DFT results

Compound & Symmetry & Theory & Result & expt. \\
\hline
Sn8Si17O32S18 & P-3m1 & r2SCAN+rVV10 & mass density 3.15 g/cm^3; energy of cohesion 5.52 eV atom⁻¹ & - \\
caesium hexachlorotantalate (CsTaCl6) & C2/c & r2SCAN & mass density 3.63 g/cm^3; signed distance to the hull of all other phases (positive above) -84 meV per atom; energy of cohesion 3.91 eV atom⁻¹ & - \\
BaGeO2 & C2/c & r2SCAN & mass density 4.72 g/cm^3; signed distance to the hull of all other phases (positive above) 204 meV per atom; energy of cohesion 5.07 eV atom⁻¹ & - \\
monoclinic CaSi2O5 & - & r2SCAN & mass density 3.64 g/cm^3; signed distance to the hull of all other phases (positive above) 61 meV per atom; energy of cohesion 6.32 eV atom⁻¹ & - \\
RuTcBr6 & P-31m & r2SCAN+rVV10 & mass density 5.17 g/cm^3; signed distance to the hull of all other phases (positive above) -4 meV per atom; energy of cohesion 3.27 eV atom⁻¹ & - \\
HfTaN2 & P6_3/mmc & r2SCAN & mass density 14.21 g/cm^3; energy of cohesion 7.33 eV atom⁻¹; DOS at E_F 0.298 per eV per atom & - \\
LuZrNS2 & P4/nmm & HSE06 & mass density 6.00 g/cm^3; signed distance to the hull of all other phases (positive above) 222 meV per atom & - \\
dicesium chromate (Cs2CrO4) & Cmc2_1 & r2SCAN & mass density 4.19 g/cm^3; signed distance to the hull of all other phases (positive above) 33 meV per atom; energy of cohesion 4.45 eV atom⁻¹ & Cs2CrO4 (Pnma): density 4.23 g/cm³ (298 K) \\